Computed values

## tetragonal LaOI (lanthanum oxide iodide) [I4/mmm]
r²SCAN results
net magnetization: 0.00 μ_B/atom

## triclinic Sr16Co7PdMo8O48 [P-1]
r2SCAN+U results
remark: the magnetic order is undecided
net magnetization: 0.11 μ_B/atom